First-principles data

| Formula | Space group | Case | Method | Remark | Result |
|---|---|---|---|---|---|
| Pd2Si | P-62m | Sc on Si's site, the lowest of the inequivalent sites | RPBE on r2SCAN geometries | not checked against measurements | heat of solution of scandium (references: bulk Sc and bulk Si) -0.28 eV |
| TiSi2 | Cmcm, #63 | Br at a vacancy trap on the Ti sublattice | r2SCAN | not checked against measurements; the lowest interstitial has a host atom off its site, which may take a high barrier to reach | log₁₀ cv for 50% Br trapping at 100 °C (cv in vacancies per host atom) -41.7; log₁₀ cv for 50% Br trapping at 400 °C (cv in vacancies per host atom) -23.2; log₁₀ cv for 50% Br trapping at 800 °C (cv in vacancies per host atom) -14.6 |
| Ag | Fm-3m, #225 | indium replacing silver at the pure edge (1/2)⟨110⟩ dislocation, Burgers vector b = 1/2⟨110⟩, ξ = ⟨112⟩, glide on (111), linear defect density of 1 per 9.9 Å | RPBE on PBEsol geometries | the same calculation in r2SCAN missed its lab check | dislocation binding energy Eb (Eb > 0 means attraction) 0.11 eV |
| alpha-BeO | - | H_i, spin magnetic moments of 1 and 0 μB in charge states 0 and -1, respectively | r2SCAN | one charge is never the lowest (negative U); such energies were too low in their lab check | vertical emission energy for radiative electron capture at charge state 0 2.04 eV; vertical absorption energy for exciting an electron from the defect at charge -1 to the conduction band 6.82 eV; vertical luminescence energy for valence-band hole capture, initial defect charge -1 1.74 eV; E_abs for hole photoemission to the valence band from q = 0 (vertical) 6.52 eV |